Calculated properties

Crystal  System  Theory  Remark  Defect formation energy in charge state +1 [eV]  Defect formation energy in charge state 0 [eV]
O vacancy near the a-Al₂O₃/SnO(001) interface  in a-Al₂O₃, 1.5 Å from interface 2, site bonded to 3 Al, E_F at the SnO VBM, referenced to molecular O₂  HISS  one site in one model; not checked against measurements  7.07  6.79